{"formula": "ZrGe", "sg": "F-43m", "xc": "PET-OMAD-S (machine-learned potential)", "E − E(Pnma) [meV per atom]": 1200}
{"formula": "stannous bromide", "sg": "P42/mnm, no. 136", "xc": "PET-MAD-S 1.6 (machine-learned potential)", "remark": "doubtful: it includes the strain energy of another functional's geometry", "E − E(Pnma) [meV per atom]": 32.33}
{"formula": "mercury oxide", "sg": "P63mc, no. 186", "xc": "rev-vdW-DF2", "remark": "doubtful", "E − E(Pnma) [meV per atom]": 122.5}
{"formula": "ZrAuSn", "sg": "P63mc", "xc": "DFT (PBEsol)", "E − E(Pnma) [meV per atom]": 3.80}
{"formula": "cotunnite-type tin(II) chloride", "case": "started as P21/c", "xc": "rev-vdW-DF2", "E − E(Pnma) [meV per atom]": -0.01}
{"formula": "carbon dioxide", "sg": "P42/mnm, no. 136", "xc": "DFT-LDA", "remark": "doubtful: it includes the strain energy of another functional's geometry", "E − E(Pnma) [meV per atom]": -6.68}
{"formula": "TaCo", "sg": "R-3m, no. 166", "xc": "HSE06 hybrid DFT", "remark": "doubtful", "E − E(Pnma) [meV per atom]": 91.48}
{"formula": "CSe2", "sg": "Pa-3", "xc": "r2SCAN+rVV10", "E − E(Pnma) [meV per atom]": 3.30}
{"formula": "tungsten phosphide", "sg": "Fm-3m, no. 225", "xc": "DFT-LDA", "remark": "doubtful: it includes the strain energy of another functional's geometry", "E − E(Pnma) [meV per atom]": 800.9}
{"formula": "HgCl2", "sg": "P-3m1", "xc": "DFT-LDA", "remark": "doubtful: it includes the strain energy of another functional's geometry", "E − E(Pnma) [meV per atom]": -51.26}